With PET-OMat-S (machine-learned potential), we obtain for tetragonal LaTi<sub>2</sub>Zn<sub>4</sub> intermetallic (I4/mmm) a Hill shear modulus of 40.23 GPa, an E<sub>Hill</sub> of 102.1 GPa, a C11 of 135.3 GPa, a C12 of 60.59 GPa, a C13 of 38.07 GPa and a C33 of 121.5 GPa. Calculations on rhombohedral ordered Mg<sub>0.6</sub>Zn<sub>0.4</sub>O (R-3m) (-0.8% biaxial strain in the (0001) plane) with rigid-ion Morse (force field) yield a strain energy of 1.391 meV per atom and a mean in-plane stress σ<sub>∥</sub> (positive = tensile) of -3.025 GPa.